Calculated properties

crystal, system, theory, remark, mean F-Ga ICOHP for added fluorine bonded to 1 Ga [eV], "mean BO(F–Ga) by ICOBI, added F bonded to 1 Ga"
"GaN(10-10), with one NH2 on each top Ga and one H on each top N, after adsorbing 1.0 HF per nm²", 0.99 nm² cell, r2SCAN+rVV10, from a provisional projection, -6.39, 0.57